{"formula": "C6NbZr5", "sg": "C2/m", "case": "neutral C vacancy (site 2 of 2), 36-atom cell", "xc": "MS0", "density of states within about 0.4 eV of the Fermi level [states/eV per atom]": 0.204}
{"formula": "MoSe2Te2W", "sg": "P3m1", "case": "Bi atom occupying a Te lattice site (site 2 of 4), 1 in 12", "xc": "r2SCAN+D3(BJ)", "remark": "doubtful", "net spin moment of the cell [μB]": 0.243, "largest spin moment on one atom [μB]": 0.036}
{"formula": "Al3In4N7", "sg": "I-4m2", "case": "Pb atom occupying an In lattice site (site 1 of 2), 25% Pb", "xc": "DFT (r2SCAN)", "remark": "doubtful", "net spin moment of the cell [μB]": 0.359, "largest spin moment on one atom [μB]": 0.136}
{"formula": "Fe3Sn", "sg": "Fm-3m", "case": "Zn substituting for Fe (next to 4 Fe and 4 Sn), 4.17% Zn", "xc": "DFT-PBEsol", "lattice constant a [Å]": 5.952, "mean distance from the doped site to its 8 nearest neighbours [Å]": 2.632, "change in volume per atom [%]": 1.207}
{"formula": "Ir4Rh4Ni", "case": "(110) film, about 11 Å thick (on the ordered crystal's own axes), with Pt for the outermost Ir", "xc": "HISS", "work function [eV]": 5.4}
{"formula": "GeIr8La4Si7", "sg": "I-42m", "xc": "PET-MAD-S 1.6 (machine-learned potential)", "volume [Å³ per atom]": 18}
{"formula": "Mg7NiO8", "sg": "P4/mmm", "case": "neutral O vacancy (site 3 of 4), 32-atom cell", "xc": "BLYP+U", "net spin moment of the cell [μB]": 4, "largest spin moment on one atom [μB]": 1.727}
{"formula": "Co2Fe6Ni2PdPt", "sg": "Cm", "xc": "EAM (force field)", "shear modulus (Hill average) [GPa]": 42.36, "Young's modulus (Hill average) [GPa]": 116.0, "highest zone-centre vibration of the computed cell [cm⁻¹]": 282.0, "energy of mixing from Fe3CoPtNi and Fe3CoPdNi in the Amm2 structure [meV/atom]": 6.587, "Poisson's ratio (Hill average)": 0.369, "longitudinal speed of sound in a polycrystal [km/s]": 4.476}
{"formula": "CGaZr2", "sg": "R3m", "xc": "HISS", "density of states within about 0.2 eV of the Fermi level [states/eV per atom]": 0.219, "mean Fermi velocity [10⁵ m/s]": 6.786}
{"formula": "CoFe3Nb2", "sg": "P6_3/mmc", "case": "Zn atom occupying a Fe lattice site, 1 in 18", "xc": "SevenNet-0 (machine-learned potential)", "substitution energy [eV]": 0.2}
{"formula": "Co3FeNi2", "sg": "C2/m", "case": "(100) surface plane, 10.4 Å film", "xc": "HSE12s", "remark": "doubtful: the run may have ended in a false, metastable or unconverged electronic or spin state", "net moment [μB per atom]": 1.9}
{"formula": "AgIr3Sc4", "sg": "R-3m", "case": "neutral Ag-on-Ir antisite (14-fold site), 32-atom cell", "xc": "DFT (r2SCAN)", "mean outward shift of the defect site's first shell of neighbours [Å]": 0.033, "largest shift of a host atom [Å]": 0.088}